First-principles data

* AlPt6Ti (P4/mmm): DFT-r2SCAN bulk resistivity times mean free path along the axis where the product is largest 17.0 ×10⁻¹⁶ Ω m²
* Sn5AuP4 (I4/mmm): DFT-r2SCAN shear modulus μ 37.5 GPa, Young's modulus (Y) 97.0 GPa, transverse contraction ratio 0.29, density 6.98 g/cm^3, bulk modulus under hydrostatic loading 78.7 GPa, universal anisotropy index A^U 1.1